Formula & Space group & System & Method & Remark & Result \\
\hline
(110)-oriented TiNbSi$_{4}$ surface & F222 & 8.3 Å thick layer & PW91 & - & density of states N(E) averaged over approximately E$_{F}$ ± 0.2 eV 0.476 states/eV per atom \\
(11$\bar{2}$0)-oriented HfVN$_{2}$ surface & P$\bar{6}$m2 & 8.8 Å thick layer & GGA-PBEsol & - & mean nearest-neighbor separation 2.034 Å; geometric slab thickness excluding atomic radii 7.516 Å; shortest interatomic contact 1.906 Å \\
MnCo & P4/mmm & - & GGA-PBE & - & net magnetic moment μ 0.44 μB/atom \\
AlBN2 & Cm & (010) surface, 4.0 Å film & GGA-PBEsol & - & mean nearest-neighbor separation 1.524 Å; geometric slab thickness excluding atomic radii 2.994 Å; shortest interatomic contact 1.317 Å \\
ordered InSe$_{0.5}$S$_{0.5}$ & P6$_{3}$mc & sheet, 3-layer stack & MS2 & doubtful & electron affinity (EA) 4.44 eV \\
LiFeP & P4/nmm & molybdenum atom occupying an iron lattice site, 1-in-8 replacement & GGA-PBE & doubtful: it includes the strain energy of another functional's geometry & substitution energy E$_{sub}$ 1.14 eV \\
ordered W$_{0.5}$Mo$_{0.5}$P$_{1.5}$As$_{0.5}$ & Cm & - & LDA & - & density of states N(E) averaged over approximately E$_{F}$ ± 0.4 eV 0.191 states/eV per atom \\
(101)-oriented Rh$_{2}$Cu surface & I4/mcm & 3.7 Å thick layer & GGA-PBE & - & density of states N(E) averaged over approximately E$_{F}$ ± 0.2 eV 1.616 states/eV per atom; maximum local spin moment 0.001 μ_B \\
SnCuO2 & P4mm & sheet, 4 layers & PBE+U & doubtful & density of states N(E) averaged over approximately E$_{F}$ ± 0.2 eV 0.349 states/eV per atom \\
ordered Ge$_{0.7}$Si$_{0.3}$ & Cm & - & GGA-PBEsol & - & a 6.871 Å; cell length b 3.970 Å; c-axis length 16.31 Å \\
zinc-blende hafnium(IV) carbide & F$\bar{4}$3m & neutral interstitial hafnium, supercell of 32 atoms, under hafnium-rich conditions & GGA-PBEsol & - & formation enthalpy 2.54 eV \\
(100)-oriented TaVP$_{2}$ surface & Imm2 & 9.6 Å thick layer & rVV10 & doubtful: it includes the strain energy of another functional's geometry & surface energy 2.81 J/m^2 \\